When AgNbWO6 (P-42_1m) is calculated with MS2 (remark: doubtful: the result may owe much to the strain of another method's geometry), the calculated min. direct gap is 2.571 eV.